Q: What does r2SCAN+rVV10 give for ZrAl2Ge (space group I4/mmm)?
A: The Drude plasma frequency for E ∥ a is 4.17 eV, the ωp (E ∥ b) is 4.17 eV, the ħω_p,c is 5.18 eV and the highest Drude plasma frequency along any direction is 5.18 eV.